DFT results

Compound; Symmetry; measured; Theory; Formation energy per atom [eV/atom]
FeV2O6; C2/c; FeV2O6 (phase not stated): formation enthalpy -1899 kJ/mol, or -2.187 eV/atom (298 K); r2SCAN+U; -2.2
Sc5Si6; Cmmm; -; r2SCAN meta-GGA; -0.8
LaZnSn; P6_3/mmc; -; r2SCAN meta-GGA; -0.8
NaTl3Te2; C2/m; -; r2SCAN+rVV10; -0.5